Calculated properties

With optB88-vdW//r2SCAN+rVV10, we obtain for the reaction MoCl5 → MoCl4* + Cl* at a full inhibitor layer of hexafluoroacetylacetone (enol) (bound by Hhfac + OH* → C5HO2F6* + H2O; 2.7 per nm²), less one molecule per cell, on amorphous Al2O3 with 7.2 OH per nm² (1.11 nm² cell) (remark: not checked against measurements; in the adsorbed product the ligand only bridges to the surface; one patch of a glass that a learned potential made; the slab has a lower form) a reaction energy from the separated reactants to the adsorbed products of -0.52 eV.
With RPBE//r2SCAN+rVV10, we obtain for the reaction SiHCl(g) → SiHCl* (addition to dangling bonds; the Si atom bridges the two sites) at the two atoms of one dimer (bare Si and bare Si) on otherwise chlorine-covered, 2×1-reconstructed (001) surface of silicon (2.36 nm² supercell) (remark: not checked against measurements) a relative energy of the product (non-interacting reactants taken as zero) of -2.42 eV.
With rev-vdW-DF2 on r2SCAN+rVV10 geometries, we obtain for the reaction Si-O + HCl → Si-Cl + H-O of one molecule with one Si-O bond in Si2N2O glass (lowest located in a site search for this bond type) (remark: the same calculation in r2SCAN+rVV10 missed its lab check on reaction energies; a learned potential made the glass; the attacked bond doesn't fully break) a ΔEr with respect to the isolated gas molecule and the empty glass host (exothermic if < 0) of -0.24 eV.
Calculations on the reaction Ru(tmm)(CO)3 → C7H5O3Ru* + H* (by C-H scission; Ru(tmm)(CO)3 = tricarbonyl(trimethylenemethane)ruthenium) at a full inhibitor layer of butanal (bound by butanal → C4H7O* + ½ H2; 5.9 per nm²) on bare Mo(110) (1.54 nm² cell) with optB88-vdW//r2SCAN+rVV10 (remark: not checked against measurements; the inhibitors move aside, over an unknown barrier) yield a reaction energy from the separated reactants to the adsorbed products of 2.01 eV.
Calculations on the reaction [C5HF6O2]* + Hf(NMe2)4 → NMe2* + [C5HF6O2]Hf(NMe2)3 (Hf(NMe2)4 = tetrakis(dimethylamido)hafnium) at a full inhibitor layer of hexafluoroacetylacetone (enol) (bound by Hhfac + NH2* → C5HO2F6* + NH3; 1.7 per nm²), less one molecule per cell, on a-Si3N4 surface bearing 4.3 NH2 groups and 4.3 NH groups per nm² (1.16 nm² supercell) with optB88-vdW//r2SCAN+rVV10 (remark: not checked against measurements; its edge-sharing tetrahedra may be unusually reactive; one patch of a glass that a learned potential made; the slab has a lower form) yield a reaction energy from the separated reactants to the adsorbed products of -2.11 eV and a reaction energy including product desorption, relative to the separated reactants of -0.79 eV.
Calculations on the reaction CH3CH2NHCH3* → CH3NHCH2CH2* + H* on Ni(111) with RPBE//rev-vdW-DF2 (remark: not checked against measurements) yield a reaction energy relative to isolated adsorbed species, without coadsorbate interactions of 0.34 eV.
With RPBE//rev-vdW-DF2, we obtain for the NH2* ⟶ NH* + H* dissociation on the mixed Ru/Si-terminated (110) facet of RuSi (CsCl type) (remark: not checked against measurements) a reaction energy relative to isolated adsorbed species, without coadsorbate interactions of 0.22 eV.
With rev-vdW-DF2, we obtain for the reaction H2O* → OH* + H* on Si-terminated tetragonal MoSi2(112) precovered with 7.3 O per nm² (1.24 nm² cell) (remark: not checked against measurements; the surface itself rearranges; the layer rearranges into a lower form than its reference; the layer has a lower arrangement that the search missed; may include a further rebuilding of the surface) a reaction energy relative to isolated adsorbed species, without coadsorbate interactions of -1.31 eV.
Calculations on the reaction CCHCHCHCHC* → CCHCHCHCC* + H* on Ir(111) with optB88-vdW//rev-vdW-DF2 (remark: not checked against measurements) yield a reaction energy relative to isolated adsorbed species, without coadsorbate interactions of 0.34 eV.
With optB88-vdW//r2SCAN+rVV10, we obtain for the reaction Ru(EtCp)2 → C14H17Ru* + H* (by C-H scission; Ru(EtCp)2 = bis(ethylcyclopentadienyl)ruthenium) at a full inhibitor layer of bis(dimethylamino)dimethylsilane (bound by SiMe2(NMe2)2 → SiC6H17N2* + ½ H2; 1.9 per nm²), less one molecule per cell, on bare Ru(0001) (1.57 nm² cell) (remark: not checked against measurements) a reaction energy from the separated reactants to the adsorbed products of -1.08 eV.
Calculations on the reaction Al(CH3)(Cp)* → Al(Cp)* + CH3* on Al/Sc-terminated Al3Sc(111) with RPBE//rev-vdW-DF2 (remark: this method puts whole depositions too far uphill) yield a reaction energy relative to isolated adsorbed species, without coadsorbate interactions of -0.35 eV.
With PBE0-D3(BJ) on r2SCAN+rVV10 geometries, we obtain for the reaction Al-N + HF → Al-F + H-N of one molecule with one Al-N bond in AlN glass (one site picked for a low TS, d(Al–N) = 2.09 Å, CN(attacked Al) = 4 N, CN(leaving N) = 4 Al, ∠Al–N–Al = 107°, 107°, 130° to the bond) (remark: the same calculation in r2SCAN+rVV10 missed its lab check on reaction energies; a learned potential made the glass; other bonds change too; the search is unsure in glasses with a metal; the molecule falls apart with no barrier) a ΔEr with respect to the isolated gas molecule and the empty glass host (exothermic if < 0) of -2.18 eV.
With optB88-vdW//rev-vdW-DF2, we obtain for the decomposition CH3N* → CH2N* + H* over Ni-terminated δ-Ni2Si(100), indexed with b < a < c (remark: not checked against measurements) a reaction energy relative to isolated adsorbed species, without coadsorbate interactions of 0.33 eV.
With r2SCAN+rVV10, we obtain for the reaction O-H* + Ru(cymene)(chd) → O-Ru(cymene)(chd·H)* (Ru(cymene)(chd) = (1,3-cyclohexadiene)(p-cymene)ruthenium) on a-TiO2 (4.1 OH/nm²) (1.46 nm² supercell) (remark: not checked against measurements; one patch of a glass that a learned potential made) a reaction energy from the separated reactants to the adsorbed products of -1.79 eV.
Calculations on the reaction Ta(N(CH3)2)* → Ta* + N(CH3)2* on Al-terminated Al3Ta(110) with rev-vdW-DF2 (remark: this method puts whole depositions too far uphill) yield a reaction energy relative to isolated adsorbed species, without coadsorbate interactions of 0.35 eV.
With r2SCAN+rVV10, we obtain for the etch step HCl(g) → Cl (on 1 Ni) + H (on 1 O) (HCl splitting its H-Cl bond, starting over Ni and O) on bare NiO(100) surface (1.38 nm² surface cell) (remark: not checked against measurements; no Hubbard U) an energy change from the separated reactants to the product of -1.26 eV.
With r2SCAN+rVV10//rev-vdW-DF2, we obtain for CHCHCCCH(a) → CHCHCCC(a) + H(a) on NiSi(111)-Ni/Si (remark: not checked against measurements) a reaction energy relative to isolated adsorbed species, without coadsorbate interactions of 0.42 eV.
With HSE06-D3(BJ)//r2SCAN+rVV10, we obtain for the reaction [C4H9S]* + Hf(NEtMe)4 → NEtMe* + [C4H9S]Hf(NEtMe)3 (Hf(NEtMe)4 = tetrakis(ethylmethylamido)hafnium) at a full inhibitor layer of butanethiol (bound by BuSH + OH* → C4H9S* + H2O; 3.3 per nm²), less one molecule per cell, on a-HfO2 (6.7 OH/nm²) (1.19 nm² supercell) (remark: not checked against measurements; one patch of a glass that a learned potential made) a reaction energy from the separated reactants to the adsorbed products of 0.30 eV.
With optB88-vdW//rev-vdW-DF2, we obtain for TiBr4* → TiBr3* + Br* on the Si-terminated C54-TiSi2(111) surface (remark: this method puts whole depositions too far uphill) a reaction energy relative to isolated adsorbed species, without coadsorbate interactions of -0.14 eV.
With rev-vdW-DF2, we obtain for the Ti(NH2)Br2* fragmentation step giving TiBr2* + NH2* on a TiN(100) slab with an N/Ti mixed termination (remark: this method puts whole depositions too far uphill) a reaction energy relative to isolated adsorbed species, without coadsorbate interactions of 1.22 eV.
With r2SCAN+rVV10//rev-vdW-DF2, we obtain for the reaction Al(N(CH3)2)Cl2* → Al(N(CH3)2)Cl* + Cl* on Al/Rh-terminated RhAl(110) (remark: this method puts whole depositions too far uphill) a reaction energy relative to isolated adsorbed species, without coadsorbate interactions of -0.16 eV.
Calculations on the reaction TiCpCl3* → TiCpCl2* + Cl* on Si-terminated TiSi(210) (axes b < c < a) with rev-vdW-DF2 (remark: this method puts whole depositions too far uphill) yield a reaction energy relative to isolated adsorbed species, without coadsorbate interactions of -0.51 eV.
Calculations on bond scission in Mo(NH)(CO)2* to give Mo(NH)(CO)* and CO* on a β-Mo2N(001) slab terminated by Mo and N atoms with RPBE//rev-vdW-DF2 (remark: this method puts whole depositions too far uphill) yield a reaction energy relative to isolated adsorbed species, without coadsorbate interactions of 0.12 eV.
With rev-vdW-DF2, we obtain for the reaction SiCH3* → CH3* + Si* on Co(0001) (remark: not checked against measurements) a reaction energy relative to isolated adsorbed species, without coadsorbate interactions of 0.53 eV.